First-principles data

We ran HSE06 on a neutral Hf-on-Ta antisite defect in hafnium tantalum niobium carbide (HfTa₂Nb₂C₅) [C2/m, #12] (30-site supercell, all Δμ = 0 relative to the elemental phases) (remark: doubtful: it includes the strain energy of another functional's geometry) and found that its formation enthalpy is -0.74 eV.

We ran r²SCAN on a neutral Se-on-Pb antisite defect (site 2 of 5) in Mg₃Pb₅S₇Se [Cm, #8] (48-site supercell, all Δμ = 0 relative to the elemental phases) and found that its formation enthalpy is 2.32 eV.

We ran PBEsol on a neutral missing Ti atom (site 3 of 3) in niobium titanium oxide (NbTi₅O₁₂) [C2/m, #12] (36-site supercell, all Δμ = 0 relative to the elemental phases) and found that its formation enthalpy is 9.52 eV.

When a neutral Te-on-Hg antisite defect in cadmium mercury telluride (Cd₂HgTe₃) [P4̄m2, #115] (24-site supercell, all Δμ = 0 relative to the elemental phases) is calculated with r2SCAN+rVV10 (remark: doubtful: it includes the strain energy of another functional's geometry), the formation enthalpy is 1.48 eV.

When a neutral missing Mn atom in magnesium chromium manganese sulfide (Mg₂CrMn₃S₈) [R3̄m, #166] (28-site supercell, all Δμ = 0 relative to the elemental phases) is calculated with MS-PBEl (remark: doubtful: it includes the strain energy of another functional's geometry), the formation enthalpy is 1.48 eV.

When a neutral missing Ni atom in iron nickel gallium nitride (Fe₆NiGaN₂) [Fm3̄m, #225] (40-site supercell, all Δμ = 0 relative to the elemental phases) is calculated with PET-OMat-S (machine-learned potential), the formation enthalpy is 1.25 eV.

When a neutral missing Zn atom in LiNbO3-type ZnPbO₃ (40-site supercell, all Δμ = 0 relative to the elemental phases) is calculated with MS0 (remark: doubtful: it includes the strain energy of another functional's geometry), the formation enthalpy is 5.41 eV.

We ran WC on a neutral Li interstitial in LuAlO3 [Imma] (40-atom cell, from the pure elements) (remark: doubtful: it includes the strain energy of another functional's geometry) and found that its formation enthalpy is 4.12 eV.

When a neutral Se-on-C antisite defect in La₄CSe₃ [P2/c, #13] (32-site supercell, all Δμ = 0 relative to the elemental phases) is calculated with HSE06 (remark: doubtful: it includes the strain energy of another functional's geometry), the formation enthalpy is -3.91 eV.

We ran r2SCAN+SOC on a neutral Pt vacancy (site 1 of 4) in Pt2GeSi [Pmc21] (32-atom cell, from the pure elements) (remark: doubtful: it includes the strain energy of another functional's geometry) and found that its formation enthalpy is 1.34 eV.

We ran optB86b-vdW on a neutral Se interstitial in Sb4SSeTe4 [R3m] (40-atom cell, from the pure elements) (remark: doubtful: it includes the strain energy of another functional's geometry) and found that its formation enthalpy is 1.92 eV.

We ran PET-MAD-S 1.6 (machine-learned potential) on a neutral W-on-Hf antisite defect (site 1 of 2) in hafnium tungsten iridium oxide (Hf₂WIrO₈) [Cmm2, #35] (24-site supercell, all Δμ = 0 relative to the elemental phases) and found that its formation enthalpy is 5.78 eV.

When a neutral missing Te atom in strontium silver telluride (SrAg₂Te₂) [I4/mmm, #139] (25-site supercell, all Δμ = 0 relative to the elemental phases) is calculated with HSE06 (remark: doubtful: it includes the strain energy of another functional's geometry), the formation enthalpy is 2.02 eV.

When a neutral missing Ga atom in TaMnGa₂ intermetallic [P4/mmm, #123] (32-site supercell, all Δμ = 0 relative to the elemental phases) is calculated with PBEsol, the formation enthalpy is 2.06 eV.

When a neutral H interstitial defect in ordered AlP₀.₅As₀.₅ [P1, #1] (32-site supercell, all Δμ = 0 relative to the elemental phases) is calculated with rSCAN (remark: doubtful: it includes the strain energy of another functional's geometry), the formation enthalpy is 2.20 eV.

We ran PBEsol on a neutral missing O atom (site 1 of 4) in ordered Hf₀.₅Ti₀.₅GeO₄ [Imm2, #44] (24-site supercell, all Δμ = 0 relative to the elemental phases) and found that its formation enthalpy is 4.46 eV.

When a neutral Bi interstitial in Cs2SrMgBi2 [P-4m2] (24-atom cell, from the pure elements) is calculated with HSE06 (remark: doubtful: it includes the strain energy of another functional's geometry), the formation enthalpy is 0.73 eV.

When a neutral missing Pt atom in YPt₂Cu₂ intermetallic [I4/mmm, #139] (25-site supercell, all Δμ = 0 relative to the elemental phases) is calculated with PBEsol, the formation enthalpy is 1.61 eV.

We ran LDA on a neutral H interstitial in Pb3Sn2HgTe6 [Pm] (24-atom cell, from the pure elements) and found that its formation enthalpy is 0.98 eV.

We ran mBEEF on a neutral missing Ta atom (site 1 of 3) in titanium tantalum carbide (Ti₅Ta₃C₄) [Cm, #8] (24-site supercell, all Δμ = 0 relative to the elemental phases) (remark: doubtful: it includes the strain energy of another functional's geometry) and found that its formation enthalpy is 3.91 eV.

We ran rev-vdW-DF2 on a neutral missing Au atom in SrAu₃Ag₂ intermetallic [P6/mmm, #191] (36-site supercell, all Δμ = 0 relative to the elemental phases) (remark: doubtful: it includes the strain energy of another functional's geometry) and found that its formation enthalpy is 1.04 eV.

We ran r²SCAN on a neutral missing Cd atom (site 2 of 3) in cadmium mercury zinc sulfide (Cd₃HgZn₃S₇) [R3m, #160] (42-site supercell, all Δμ = 0 relative to the elemental phases) and found that its formation enthalpy is 3.93 eV.

When a neutral missing Y atom in yttrium nickel gold arsenide (Y₂Ni₄AuAs₃) [P4̄m2, #115] (30-site supercell, all Δμ = 0 relative to the elemental phases) is calculated with SevenNet-0 (machine-learned potential), the formation enthalpy is 3.57 eV.

We ran r²SCAN on a neutral missing Pt atom (13-fold site) in platinum palladium germanide (Pt₂PdGe) [Fmmm, #69] (32-site supercell, all Δμ = 0 relative to the elemental phases) and found that its formation enthalpy is 0.75 eV.

When a neutral missing Si atom (site 8 of 9) in ordered Ge₂.₅Si₄.₅C [Pm, #6] (32-site supercell, all Δμ = 0 relative to the elemental phases) is calculated with HSE06 (remark: doubtful: it includes the strain energy of another functional's geometry), the formation enthalpy is 1.81 eV.

When a neutral Hf interstitial in Hf₅Co₂Au intermetallic [I4/mcm, #140] (32-site supercell, all Δμ = 0 relative to the elemental phases) is calculated with SCAN+rVV10 (remark: doubtful: it includes the strain energy of another functional's geometry), the formation enthalpy is 1.78 eV.

When a neutral O interstitial defect in Sr₃Au₄Cu₂ intermetallic [C2/m, #12] (27-site supercell, all Δμ = 0 relative to the elemental phases) is calculated with mBEEF (remark: doubtful: it includes the strain energy of another functional's geometry), the formation enthalpy is -2.86 eV.

When a neutral missing Pd atom (next to 3 Hf, 3 In, 4 Pd and 1 Zr) in ordered Hf₀.₅Zr₀.₅Pd₂In [P6̄m2, #187] (32-site supercell, all Δμ = 0 relative to the elemental phases) is calculated with HSE06 (remark: doubtful: it includes the strain energy of another functional's geometry), the formation enthalpy is 1.45 eV.

When a neutral missing Mn atom in silver manganese oxide (AgMnO₂) [C2/m, #12] (36-site supercell, all Δμ = 0 relative to the elemental phases) is calculated with r²SCAN (remark: not the ground state), the formation enthalpy is 4.12 eV.

When a neutral missing Th atom in ThPtIn intermetallic [P6̄2m, #189] (27-site supercell, all Δμ = 0 relative to the elemental phases) is calculated with MACE-MPA-0 (machine-learned potential), the formation enthalpy is 3.02 eV.

We ran MS-B86bl on a neutral missing Rh atom in Ir₃Rh₂ intermetallic [I4/mmm, #139] (25-atom supercell, Rh-rich conditions) (remark: doubtful: it includes the strain energy of another functional's geometry) and found that its formation enthalpy is 2.31 eV.

When a neutral missing La atom (7-fold site) in La₃Zn₂Sn₂ intermetallic [Immm, #71] (35-site supercell, all Δμ = 0 relative to the elemental phases) is calculated with r2SCAN+D3(BJ), the formation enthalpy is 3.05 eV.